La2CoPtN (space group P4/mmm) by DFT (r2SCAN) => N(E$_F$) with SOC 0.34 per eV per atom, atomisation energy per atom including spin-orbit effects 5.42 eV atom⁻¹
NpTl$_3$Cl$_6$ (space group #14) by r2SCAN+U => magnetic moment on the neptunium atom 3.70 Bohr magnetons